compound, space group, system, method, remark, result
gas-phase reaction CoCp2 → Co + [CH]1[CH][CH][CH]([CH]2[CH][CH][CH][CH]2)[CH]1, -, -, transition-state theory on ωB97M-V//PBE0-D3(BJ) with Lindemann falloff, "this method missed its lab check on main-group rates; the saddle lies below the separated products; unsure, as CCSD(T) disagrees; spin-contaminated; a ground state's spin is unsure; a bond opens before this saddle, over an unknown barrier; the products need a change of spin", "log10 of an upper bound on the rate constant in s⁻¹ (300 °C, in 100 Pa of N2) -17.0"
diamond cubic elemental silicon, Fd-3m, "Zn-Fe pair (Zn_{Si}–Fe_{i}), charge -1, spin 3/2, about C3v symmetry, nucleus: Si with 4 Si at 2.34 to 2.37 Å, 4.44 Å from the atom with the most spin, mean of 6 alike", PBEsol on HSE06 geometries, -, net spin on the atom (in its Voronoi cell) 0.013 electrons
gas-phase dissociation FeCp⁺ → Fe⁺ + Cp, -, -, ωB97M-V//ωB97X-D3(BJ), not checked against measurements; a ground state's spin is unsure, dissociation energy at 0 K 3.92 eV
"Al(CH3)ClF adsorbate on Al3Ta(110), Al-terminated", -, -, optB88-vdW//rev-vdW-DF2, the same calculation in rev-vdW-DF2 missed its lab check, "adsorption energy (negative if bound) -2.05 eV; formation energy (against Al(s), CH4(g), HCl(g), HF(g) and H2(g)) -4.12 eV"
"Y:Hf0.5Zr0.5O2, monoclinic P21/c, with Y on 6.25% of cation sites, compensating V_O on 1.56% and uncompensated V_O on 1.56% of O sites", -, "stress-free, Hf15Zr15Y2O62 SQS supercell, one configuration", DFT-LDA, not checked against measurements; only r2SCAN+rVV10 found the lowest electronic state, mean static permittivity (at fixed strain) 19.2; mean optical permittivity 5.46; lowest principal static permittivity (at fixed strain) 17.4; middle principal static permittivity (at fixed strain) 19.5; highest principal static permittivity (at fixed strain) 20.6
2-atom Rh cluster on TiN(111) terminated by a complete O layer at the positions of the next N layer, -, "most stable structure located, not reacted with the substrate", GGA-PBEsol, the same calculation in r2SCAN+rVV10 missed its lab check; rests on an intact structure that is metastable against reacting with the surface; an idealized termination, binding energy per atom against isolated adatoms (positive if bound) 0.00 eV; energy to detach one atom as an isolated adatom 0.00 eV; energy per atom relative to the bulk metal 3.39 eV; binding energy per atom against free atoms (positive if bound) 3.29 eV
α-quartz silicon dioxide, P3221, "O self-interstitial (O_{i}), net spin moment: 1 μB for charge -1, 0 μB for charge -2, metastable defect configuration for charge -2", HISS, such values missed their lab check, "relaxation energy (charge -1, from the geometry of charge -2) 2.00 eV; Huang Rhys factor (charge -1, from the geometry of charge -2) 58; effective phonon energy (charge -1, along the -1/-2 configuration coordinate) 30 meV; relaxation energy (charge -2, from the geometry of charge -1) 2.30 eV; Huang Rhys factor (charge -2, from the geometry of charge -1) 55; effective phonon energy (charge -2, along the -1/-2 configuration coordinate) 38 meV"
α-Al2O3, R-3c, "Fe on Al's site, net spin 4 μB at charge -1 and 3 μB at charge -2", HISS, -, mass-weighted displacement ΔQ between the charge states (-1/-2) 1.51 amu^½ Å; largest displacement of an atom between the charge states (-1/-2) 0.13 Å
"amorphous mixed oxide of indium, gallium and zinc in the atomic proportions 2:1:1", -, "O atom (bonded to 3 In and 1 Zn; 3.24 Å from the defect) at interstitial H (charge +1; as a hydroxyl; nearest metals Zn at 2.6 Å, In at 2.6 Å, In at 2.6 Å, Zn at 3.0 Å and Ga at 3.0 Å)", LAK on r²SCAN geometries, such values missed their lab check; a learned potential made the glass, quadrupole coupling C_Q of ¹⁷O -1.90 MHz
"one Zr atom on free-standing monolayer 1H-MoS2 with two S vacancies, one in each face and as close as they can be", -, -, HSE06+rVV10 on r²SCAN+rVV10 geometries, not checked against measurements, barrier to pass through the sheet from where it lands 3.68 eV
H_O in low-density a-InGaZnO4 (5.24 g/cm³), -, mean value over the sites, HSE06 (relaxed in HSE06), "a learned potential made the glass; not checked against measurements; leaves out levels buried in the valence band, so may be too shallow; some of its traps are shallow in r2SCAN, and may ionise in a larger cell", filled Kohn-Sham defect level relative to the conduction band minimum (charge -1) -1.07 eV
"post-reactive complex for MoO2I2 + Al(CH3)3 → MoO2(CH3)I + Al(CH3)2I (ligand exchange, gas phase)", -, singlet spin state, PBE0-D3(BJ)//ωB97X-D3(BJ), not checked against measurements, enthalpy at 298 K relative to the separated reactants -123.9 kJ/mol
"W-substituted InGaZnO4 (R3m, 11.1% of the Ga sublattice, 1.4×10²¹ cm⁻³)", -, "Ga and Zn ordered into separate layers, periodic C_1h impurity centers in the neutral charge state, lattice vectors from r2SCAN before doping, SOC off", LAK on r²SCAN geometries, "not checked against measurements; another form is close in energy, and other methods may prefer it", mean energy of the second-lowest majority-spin W d level in the conduction band (above the valence band edge) 3.87 eV; bottom of the second-lowest majority-spin W d level in the conduction band (above the valence band edge) 3.77 eV; top of the second-lowest majority-spin W d level in the conduction band (above the valence band edge) 3.97 eV; filling of the second-lowest majority-spin W d level in the conduction band 0.0 %; share on W of the second-lowest majority-spin W d level in the conduction band 65 %
clean GaAs(110), -, "C atom (in C6H18HfN3; bonded to 3 H and N; one of 6 alike) of the adsorbed product of the step Hf(NMe2)4 → Hf(NMe2)3* + NMe2*, adsorbed at an areal density of 0.74/nm²", r²SCAN on r²SCAN+rVV10 geometries, the product may have lower forms, "Bader charge of C (ground state) 0.28 e; Bader charge of C (with the core hole, counting its charge) -0.79 e; adsorbate's gain of Bader electrons with the core hole (which overstates the charge transfer) 0.17; range of the initial-state C 1s shifts over the like atoms (highest less lowest) 0.39 eV"
amorphous HfO2 surface at a coverage of 6.7 OH per nm², -, "N atom (bonded to 2 H and C, and to Hf of the surface; donating an H bond to O) of intact adsorbed aniline, adsorbed at an areal density of 0.84/nm²", r²SCAN ΔSCF on r²SCAN+rVV10 geometries, "its lab check passed, but had no case like this; one small patch, and a learned potential made the glass", "core-level N 1s binding energy (from the vacuum level of the adsorbate-free surface, calibrated to one measured line) 404.33 eV"
dissociative attachment process e + RhOCl2 → Cl⁻ + RhOCl in the gas phase, -, -, PBE0-D3(BJ)//ωB97X-D3(BJ), not checked against measurements, thermochemical threshold energy at 0 K -0.65 eV
an isolated pair of neutral Be and Bi atoms, -, "lowest electronic state found, classical scattering by the repulsive part of the potential, by centre-of-mass energy", scalar-relativistic MP2, not checked against measurements, momentum-transfer cross section (at 100 eV) 2.81 Å²; momentum-transfer cross section (at 300 eV) 1.56 Å²; momentum-transfer cross section (at 1000 eV) 0.715 Å²
cubic tantalum monocarbide, Fm-3m, "N randomly substituted for C, concentration 6% on the carbon sublattice, 2.9 per 100 sites overall", GGA-PBEsol, -, shortest distance from N to the nearest N 3.11 Å; shortest distance from N to the nearest C 3.11 Å; shortest distance from N to the nearest Ta 2.21 Å; shortest distance from C to the nearest C 3.11 Å; shortest distance from C to the nearest Ta 2.15 Å; shortest distance from Ta to the nearest Ta 3.05 Å
hexagonal molybdenum monophosphide, P-6m2, "unsupported nanowire of diameter 0.58 nm with its axis along [2-1-10], made, wire stoichiometry Mo3P3, 6 atoms in the 1D unit cell", RPBE on rescaled r²SCAN geometries, not checked against measurements, excess energy over the bulk crystal (0 K) 1.211 eV/atom; excess energy per nominal surface area (0 K) 1.94 J/m²
elementary step CH2N* + * → CH2* + N* on W(110), -, -, RPBE//rev-vdW-DF2, not checked against measurements, reaction energy (each species adsorbed separately) -0.69 eV
"aqueous conversion of [Fe(CH3S)(H2O)5]²⁺ (octahedral, sextet, ligand bound by 1 thiol S) to [Fe(CH3S)(H2O)6]²⁺ (pentagonal bipyramidal, sextet, ligand bound by 1 thiol S)", -, "balanced by liquid water; ligand, in any protonation state: methanethiolate", r²SCAN-D4/SMD//B3LYP-D4 with no outer waters, "not checked against measurements; a ligand is largely a radical, so the oxidation state is only formal", standard Gibbs energy change at 25 °C 37.6 kJ/mol
OH-terminated amorphous Ta2O5 (4.7 OH/nm²), -, "reaction O-H* + AlEt3 → O-AlEt2* + C2H6 (first ligand exchange), surface supercell of 1.27 nm²", ωB97M-V//r²SCAN+rVV10, not checked against measurements; includes a rearrangement after desorption; one patch of a glass that a learned potential made, desorption energy of the gaseous product -0.59 eV
"amorphous mixed oxide of indium, gallium and zinc in the atomic proportions 1:1:4", -, "11 O atoms (those within 4 Å of the defect) at an O vacancy (charge 0; the missing O was bonded to 2 Ga and 1 Zn; nearest metals Ga at 1.4 Å, Ga at 1.6 Å, Zn at 1.7 Å, Ga at 3.1 Å and Ga at 3.5 Å)", r2SCAN meta-GGA, not checked against measurements; a learned potential made the glass, mean initial-state O 1s binding-energy shift (relative to the same atoms without the defect) 0.04 eV
amorphous In-Ga-Zn oxide (In:Ga:Zn = 4:2:3), -, "In atom (bonded to 5 O; 2.90 Å from the defect) at interstitial H (charge +1; as a hydroxyl; nearest metals Zn at 2.3 Å, Zn at 2.4 Å, Zn at 2.8 Å, In at 2.9 Å and Zn at 2.9 Å)", r2SCAN meta-GGA, "such values missed their lab check, which had only other elements; a learned potential made the glass", quadrupole coupling C_Q of ¹¹⁵In -242 MHz; field-gradient asymmetry η 0.83
AbA BcB-stacked Janus bilayer WSSe (Se-W-S/S-W-Se), -, "bottom-up stacking notation, uppercase anions, clamped-ion calculation with symmetric dual-gate doping and 300 K carriers, vacuum potentials extrapolated to the plane halfway between the outermost atoms and taken as top minus bottom", DFT-LDA, the same calculation in r2SCAN+rVV10 missed its lab check, electrostatic potential step with 3×10¹³ holes per cm² -83.2 mV; electrostatic potential step with 1×10¹³ holes per cm² -91.3 mV; electrostatic potential step with 0.3×10¹³ holes per cm² -94.3 mV; electrostatic potential step with no carriers -95.6 mV; electrostatic potential step with 0.3×10¹³ electrons per cm² -88.1 mV; electrostatic potential step with 1×10¹³ electrons per cm² -73.0 mV
gas-phase reaction Hf(NMe2)3(NSi2H6) → Hf(NMe2)3 + NSi2H6, -, NSi2H6: disilylamido, CCSD(T)//PBE0-D3(BJ), not checked against measurements, bond dissociation enthalpy at 298 K 501.1 kJ/mol
β-Si3N4, P63/m, "P on Si's site next to interstitial H, charge 0, atom: P with 3 N at 1.73 to 1.79 Å, part of the defect", PBEsol ΔSCF on r²SCAN geometries, "such values missed their lab check, which had only other elements", core-level P 2p binding-energy shift (relative to P on Si's site at charge +1) -2.55 eV
single gas-phase pair of neutral Pd and Te atoms, -, "lowest potential curve found, separated-atom asymptote set to zero", scalar-relativistic r²SCAN, not checked against measurements, interaction energy (0.35 Å apart) 9005.1 eV; interaction energy (0.4 Å apart) 6228.0 eV; interaction energy (0.45 Å apart) 4510.0 eV; interaction energy (0.5 Å apart) 3357.7 eV; interaction energy (0.6 Å apart) 1910.8 eV; interaction energy (0.7 Å apart) 1100.2 eV
free-standing (01-11) film of 3 cation layers cut from hexagonal (P-3m1) La2O3, -, "indexed with a = 3.9 Å, b = 3.9 Å, c = 6.1 Å, no adsorbates", one-shot HSE06 on r²SCAN+rVV10 orbitals and geometries, this method missed its lab check; the k-mesh can miss a band edge, "ionisation energy (from the bulk band edge, mean of both faces) 5.72 eV"
SiCl3CH3 adsorbed on Si-terminated C49-TiSi2(021) (axes a < c < b), -, -, r²SCAN+rVV10//rev-vdW-DF2, the same calculation in rev-vdW-DF2 missed its lab check on binding energies, harmonic free energy of adsorption at 10 Pa (200 °C) 0.81 eV; harmonic free energy of adsorption at 10 Pa (300 °C) 1.05 eV; harmonic free energy of adsorption at 10 Pa (400 °C) 1.29 eV
orthorhombic ordered Hf0.5Zr0.5O2, Cmmm, "Si incorporated on the O sublattice (Si_{O}), occupying the 4g lattice site, which has 1 hafnium and 2 zirconium nearest neighbours at 2.10 Å on average", G0W0 from r²SCAN + r²SCAN relaxation energies, the host's gap may be too narrow; the carriers probably lie mostly on the host's atoms; not converged with the cell's size; not checked against measurements, transition level above valence band (0/-2) 4.43 eV
gas-phase dissociative electron attachment e⁻ + AsMe2(iPr) → AsMe2⁻ + iPr, -, -, ωB97M-V//ωB97X-D3(BJ), not checked against measurements, thermochemical threshold energy at 0 K 1.88 eV